{"compound": "CdTe (cadmium telluride)", "space_group": "F4̄3m", "system": "(110)-oriented surface, Cd atom 0.80 Å beneath the outermost atom of a relaxed 1×1 slab, Cd–Te-terminated on both sides, thickness 18.5 Å, interlayer spacing 2.32 Å at the cleavage plane", "method": "r2SCAN", "outward displacement from the ideal bulk position [Å]": -0.59, "in-plane displacement from the bulk position [Å]": 0.49, "net Bader charge [e]": 0.56, "shortest Cd-Te interatomic distance [Å]": 2.777}
{"compound": "amorphous phase of InGaZnO₄ (3 K/ps quench)", "system": "O atom (bonded to 2 Ga and 1 Zn; 2.96 Å from the defect) at interstitial H (charge -1; as H on metal; nearest metals Zn at 1.6 Å, In at 1.8 Å, In at 3.4 Å, In at 3.4 Å and Zn at 3.4 Å)", "method": "HSE06 on r2SCAN geometries", "remark": "such values missed their lab check; a learned potential made the glass; usually not the lowest form at this charge; includes a lasting rearrangement of the glass", "C_Q (e²qQ/h) of ¹⁷O [MHz]": -3.65}
{"compound": "Sc (single atom) / free-standing pristine 1L GaS", "system": "adsorption geometry, 64-atom sheet under periodic boundary conditions", "method": "HSE06+rVV10 on r2SCAN+rVV10 geometries", "HOMO energy referenced to vacuum at the atom-bearing face [eV]": -3.58, "LUMO energy referenced to vacuum at the atom-bearing face [eV]": -3.31}
{"compound": "monoclinic (P21/c) ZrO2 with Al on 3.12% of the cation sites, Ga on 3.12% of the cation sites and compensating vacancies on 1.56% of the O sites", "system": "stress-free, one quasi-random Zr30AlGaO63 cell", "method": "r2SCAN+rVV10", "remark": "not checked against measurements", "energy relative to the polar orthorhombic Pca2_1 phase [meV per formula unit]": -30.7}
{"compound": "3-hexyne adsorbed on α-cristobalite SiO2(101) with 2.4 OSiMe3 and 2.4 OH per nm²", "system": "undissociated, 0.61 molecules/nm²", "method": "rev-vdW-DF2//r2SCAN+rVV10", "remark": "not checked against measurements; distant slab atoms move, so it may depend on the cell's size; one of several forms of this termination; at best metastable, as a reacted form is lower in r2SCAN+rVV10", "electronic adsorption energy ΔE_ads, exothermic negative [eV]": -0.66}
{"compound": "Al₃Sc (scandium trialuminide)", "space_group": "Pm3̄m", "system": "slip by 1/6[112̄] on the (111) plane, glide-plane interlayer distance 2.29 Å, compressed 3% perpendicular to the slip plane, enthalpy at that constant normal stress", "method": "RPBE on r2SCAN geometries", "remark": "not checked against measurements", "γ_usf with in-plane atomic positions held fixed and relaxation along the plane normal [mJ/m²]": 641, "generalised stacking fault energy at complete slip, with relaxation restricted to the normal direction [mJ/m²]": 601}
{"compound": "an isolated pair of neutral Co and Mo atoms", "system": "lowest electronic state found, spin-unrestricted", "method": "scalar-relativistic r2SCAN", "⟨S²⟩ at 2 Å": 5.13}
{"compound": "HI* + O* → OH* + I* on an Al/Ni-terminated NiAl(110) slab", "method": "harmonic transition-state theory on RPBE//rev-vdW-DF2", "remark": "no saddle, as the path falls straight to the products", "log10 of the forward reaction rate per site in s⁻¹ at unit coverages and 200 °C": 10.7, "log10 of the forward reaction rate per site in s⁻¹ at unit coverages and 300 °C": 10.8, "log10 of the forward reaction rate per site in s⁻¹ at unit coverages and 400 °C": 10.9, "log10(k_rev/s⁻¹) at 300 °C, per site at unit coverages": 3.5}
{"compound": "TiCl₄ adsorbed on freestanding graphene", "system": "undissociated, 0.77 molecules/nm²", "method": "RPBE-D3//r2SCAN+rVV10", "remark": "not checked against measurements", "electronic adsorption energy ΔE_ads, exothermic negative [eV]": -0.41}
{"compound": "additional O atom in a-Mo₂C", "system": "in one cell, at the most stable site, with nearby atoms Mo 2.05, Mo 2.05, Mo 2.06, Mo 2.06, Mo 2.25 Å away", "method": "r2SCAN", "remark": "a learned potential made the glass", "lowest of the three O vibrational frequencies with host atoms fixed [cm-1]": 428, "frozen-host O vibrational frequency ν2 (second of three in ascending order) [cm-1]": 571, "highest of the three normal-mode frequencies of oxygen in a rigid host [cm-1]": 573}
{"compound": "amorphous SiBCN with 8% H (modelled as Si28B24N54C8H10)", "system": "reaction B-C + NH3 → B-NH2 + H-C of one molecule with one B-C bond, at one 1.72 Å bond picked for a low transition state, with the attacked B bonded to 1 N and 2 C, and the leaving C to 4 B at angles of 87°, 109° and 119° to the bond, with the molecule beside it, before it reacts", "method": "r2SCAN+rVV10", "remark": "the glass is a bond-switching model", "interatomic distance from the attacked B center to the leaving-group C [Å]": 1.90, "d(B–N) between the attacked atom and the N from the molecule [Å]": 1.60, "N(molecule)–H(transferred) distance [Å]": 1.05, "distance of the transferred hydrogen atom from the leaving carbon atom [Å]": 2.74}
{"compound": "H₂O + SiF(OH)₃ reaction yielding HF + Si(OH)₄ in water", "system": "1 mol dm⁻³ in pure water, undissociated forms, no explicit solvent", "method": "DLPNO-CCSD(T)/CBS//B3LYP-D4 plus ωB97M-V/SMD solvation", "remark": "checked against only a few measurements; the continuum hydrates HF too weakly", "Gibbs free energy of reaction at 25 °C [kJ mol⁻¹]": 35.1}
{"compound": "vacant O site near the boundary between non-crystalline Al₂O₃ and non-crystalline In₃GaZn₂O₈", "system": "with the Fermi level at the a-In₃GaZn₂O₈ VBM and O₂ molecules as reference state, 0.1 Å into a-In₃GaZn₂O₈ from interface 1, bonds to 1 aluminum, 1 gallium and 1 indium", "method": "HSE06", "remark": "one site in one model; not checked against measurements", "formation energy for a defect charge of +1 [eV]": 1.60, "formation energy for a defect charge of 0 [eV]": 4.05}
{"compound": "gaseous Mo(dmae)", "system": "name: (2-dimethylaminoethoxo)molybdenum", "method": "ωB97M-V//ωB97X-D3(BJ)", "remark": "a ground state's spin is unsure", "Mo 5s character of the excess-electron orbital in the rearranged anion [%]": 86, "residual weight of the rearranged anion's excess-electron orbital after projection onto the occupied free-atom shells [%]": 9, "spatial extent (rms radius) of the excess-electron orbital in the anion at its rearranged geometry [Å]": 2.7}
{"compound": "Si0.5Ge0.5(100)-(2×1), with one F on each dimer atom", "system": "etch step (*Ge)2SiF2 + F(g) → (*Ge)SiF3 + *Ge• (F• breaking the Si-Ge back bond, from the Si side; once the site has reacted with 1 F2), at a site where one Si atom starts bonded to F at 1.58, F at 1.59, Ge at 2.37, Ge at 2.37 Å, 1.22 nm² cell", "method": "r2SCAN+rVV10", "remark": "a structure isn't fully relaxed; its electronic state is in doubt; one random arrangement of the alloy", "length of the Si–F bond formed in the reaction, in the product geometry [Å]": 1.58}
{"compound": "an isolated pair of neutral Kr and Hf atoms", "system": "lowest electronic state found, head-on collision, by centre-of-mass energy", "method": "scalar-relativistic r2SCAN", "remark": "not checked against measurements", "internuclear separation at closest approach for E = 300 eV [Å]": 0.925, "internuclear separation at closest approach for E = 1000 eV [Å]": 0.680, "internuclear separation at closest approach for E = 3000 eV [Å]": 0.503}
{"compound": "an extra K atom in amorphous Zn2SiO4", "system": "charge +1, Fermi level at mid-gap, mean over cells' lowest sites", "method": "PBEsol on r2SCAN geometries", "remark": "not checked against measurements; a learned potential made the glass", "E_sol (ref. bulk K) [eV]": -2.56, "dissolution energy with respect to a free K atom [eV]": -3.48}
{"compound": "SiHCH₃(ads) → SiCH₃(ads) + H(ads) on Si-terminated IrSi(011) (axes b < a < c)", "method": "RPBE//rev-vdW-DF2", "remark": "the saddle has no imaginary mode on a rigid slab", "activation energy from the adsorbed reactant [eV]": 0.38}
{"compound": "a-Ga-Zn-O (cation ratio Ga:Zn = 2:1)", "system": "O atom (bonded to 1 Ga and 2 Zn; 3.16 Å from the defect) at an O vacancy holding one H (charge +1; as H on metal; the missing O was bonded to 3 Ga; nearest metals Ga at 1.8 Å, Ga at 2.0 Å, Ga at 2.3 Å, Zn at 3.2 Å and Ga at 3.3 Å)", "method": "r2SCAN", "remark": "such values missed their lab check; a learned potential made the glass", "C_Q (e²qQ/h) of ¹⁷O [MHz]": -4.11, "quadrupolar asymmetry": 0.61}
{"compound": "ferroelectric orthorhombic hafnium oxide", "system": "Oᵢ, charge -1, spin 1/2, about C1 symmetry, nucleus: Hf with 8 O at 2.05 to 2.32 Å, 4.31 Å from the atom with the most spin", "method": "r2SCAN on HSE06 geometries", "remark": "this charge is never the stable one; the electron may be partly the host's own; the isotropic part lacks core polarization", "A_iso(¹⁷⁷Hf) [MHz]": 8.98, "¹⁷⁷Hf anisotropic hyperfine parameter b (A∥ = a + 2b) [MHz]": 3.90}
{"compound": "*CHCHCHCHC + *O → *CCHCHCHC + *OH on Ru(0001)", "method": "RPBE//rev-vdW-DF2", "activation energy Ea (reference: reactants adsorbed separately) [eV]": 1.39}
{"compound": "Ti₂N (dititanium nitride)", "space_group": "P4₂/mnm", "system": "O at a vacancy trap on the Ti sublattice, O coordination: 5 Ti + 2 N", "method": "RPBE on rescaled r2SCAN geometries", "remark": "not checked against measurements", "ZPE-uncorrected E_bind(O_i–vacancy) with attraction taken as positive [eV]": 0.45, "zero-point-corrected vacancy binding energy E_bind of interstitial O (ZPE from r2SCAN, positive when binding is favorable) [eV]": 0.45}
{"compound": "the gas-phase ion-pair formation e⁻ + SnCl2(AsH3) → SnCl(AsH3)⁺ + Cl⁻ + e⁻", "method": "r2SCAN-D4//ωB97X-D3(BJ)", "remark": "not checked against measurements", "0 K thermochemical threshold energy [eV]": 6.90}
{"compound": "polar orthorhombic (Pca21) ZrO₂ with Ga on 12.5% of the cation sites and Ta on 12.5% of the cation sites", "system": "cell and ions relaxed to zero stress, single Zr₂₄Ga₄Ta₄O₆₄ SQS cell", "method": "PBEsol", "remark": "not checked against measurements", "BH [GPa]": 159, "shear modulus (Voigt–Reuss–Hill average) [GPa]": 83}